Simulation summary

## monoclinic Pt<sub>5</sub>Cr (Pm)
HSE06 results
calculated band gap: 0.0 eV

## GaAl4AsSb4 (Imm2), at 2 GPa
HSE06 results
calculated band gap: 1.4 eV

## trigonal Sn<sub>4</sub>SSe<sub>6</sub>Te (P3m1), +3% uniaxial strain along [11-20]
HISS results
calculated band gap: 0.0 eV

## cubic Pt<sub>7</sub>Co (Fm-3m), +2% biaxial strain in the (001) plane
HISS results
calculated band gap: 0.0 eV

## orthorhombic K<sub>2</sub>SI<sub>3</sub>Br<sub>3</sub> (Fmm2), +1.6% biaxial strain in the (001) plane
r²SCAN results
calculated band gap: 0.8 eV

## Ti3HfNb2GeSi2 (Amm2)
HSE03 results
calculated band gap: 0.0 eV

## Pb3SnSeTe2S (Fmm2)
r²SCAN50 results
remark: doubtful: the cells may differ in a second way, such as a distortion that only some of them made, so their differences needn't come from the stated change
calculated band gap: 2.4 eV

## cubic SrGeBr<sub>6</sub> (Fm-3m)
rev-vdW-DF2 results
remark: doubtful: the gap is so narrow that the bands may be crossed or inverted
calculated band gap: 0.0 eV

## C8H10N2O6 (P1), -2.4% uniaxial strain along [100]
r²SCAN+D3(BJ) results
calculated band gap: 3.1 eV

## NbWTa2Te8 (Pmm2, No. 25)
rev-vdW-DF2 results
calculated band gap: 0.0 eV

## hexagonal ZrCuLa<sub>3</sub>S<sub>7</sub> (P6<sub>3</sub>)
HISS results
calculated band gap: 3.2 eV

## SnZn5S3TeSe2 (Cm)
WC results
calculated band gap: 1.1 eV

## Ti3Nb2VGeSi2 (Amm2)
HSE06 results
calculated band gap: 0.0 eV

## CaZrO3 (R-3c)
GGA-PBEsol results
calculated band gap: 3.9 eV

## zinc-blende indium antimonide, +1.6% biaxial strain in the (110) plane
LDA results
calculated band gap: 0.0 eV
observed: unstrained InSb (zincblende, F-43m): band gap = 0.17 eV (300 K)

## trigonal Au<sub>2</sub>Rh<sub>7</sub> (P-31m)
HSE06 results
calculated band gap: 0.0 eV

## orthorhombic SnGaIrCa (Cmc2<sub>1</sub>), at 2 GPa
HSE06 results
calculated band gap: 0.0 eV

## triclinic SbPbF<sub>7</sub> (P-1), at 1 GPa
DD-RSH-CAM+SOC results
calculated band gap: 7.7 eV

## tetragonal CrTi<sub>2</sub>N<sub>3</sub> (I4/mmm), -1.5% biaxial strain in the (001) plane
PBEsol+DMFT results
calculated band gap: 0.0 eV

## GeBiSbS<sub>4</sub>, 2D sheet
HSE06 results
calculated band gap: 0.5 eV

## 4H-germanium (P6<sub>3</sub>/mmc), +4.5% shear strain between [0001] and [11-20]
SCAN results
calculated band gap: 0.0 eV

## cubic AgRh<sub>7</sub> (Fm-3m)
BEEF-vdW results
calculated band gap: 0.0 eV

## rhombohedral Ti<sub>2</sub>Zr<sub>2</sub>CN<sub>3</sub> (R3m), -1.2% uniaxial strain along [0001]
r²SCAN results
calculated band gap: 0.0 eV

## triclinic silica (P1), +2% uniaxial strain along [100]
B3LYP results
calculated band gap: 7.8 eV
observed: unstrained SiO2 (amorphous, fused silica): band gap = 9.0 eV (298 K)